Calculated properties

Q: What does vdW-DF-cx give for ordered Hf0.5Zr0.5Pb2 (P-1, #2) (remark: doubtful: it includes the strain energy of another functional's geometry)?
A: The formation energy referenced to the Cmcm phases of ZrPb2 and HfPb2 is 0.159 meV atom⁻¹.